Simulation summary

Crystal & Space group & System & Functional & Result \\
\hline
cubic Cu & Fm-3m, no. 225 & Mg-Cl pair (Mg on Cu's site and Cl on Cu's site), supercell size: 108 sites & r²SCAN & Mg–Cl distance in the lowest-energy configuration found 2.51 Å \\
gaseous MgCl(OiPr) & - & name: chloro(isopropoxo)magnesium & ωB97X-D3(BJ) & d(Mg–Cl) 2.177 Å; d(Mg–O) 1.755 Å; θ(Cl–Mg–O) 179 deg \\
gaseous MgClI & - & - & PBE0-D3(BJ) & distance from the central Mg to the ligand Cl atom 2.171 Å; distance from the central Mg to the ligand I atom 2.524 Å; partial charge on the central Mg from IAO population analysis 1.51 e; QTAIM charge on the central Mg 1.65 e \\
gaseous MgCl(NEt2)⁻ & - & doublet, anion of: chloro(diethylamido)magnesium & ωB97X-D3(BJ) & d(Mg–Cl) 2.319 Å; d(Mg–N) 1.965 Å; θ(Cl–Mg–N) 114 deg \\
gaseous MgCl(OMe)⁺ & - & doublet, cation of: chloro(methoxo)magnesium & ωB97X-D3(BJ) & d(Mg–Cl) 2.122 Å; d(Mg–O) 1.958 Å; θ(Cl–Mg–O) 178 deg \\
gaseous MgCl(OSiMe3) & - & - & PBE0-D3(BJ) & distance from the central Mg to the ligand Cl atom 2.174 Å; distance from the central Mg to the ligand O atom 1.775 Å; partial charge on the central Mg from IAO population analysis 1.67 e; QTAIM charge on the central Mg 1.73 e \\